Computed values

freestanding ZrO2 membrane with (112) faces and 8 cation layers, derived from the tetragonal P42/nmc polymorph, indexed on a 3.6 × 3.6 × 5.2 Å cell, with 3 H2O taken up on each face per 37 Å² cell by one-shot HSE06 on r²SCAN+rVV10 orbitals and geometries (remark: not checked against measurements) -> energy of the crystal that it was cut from relative to the bulk monoclinic (P21/c) phase 96.6 meV per cation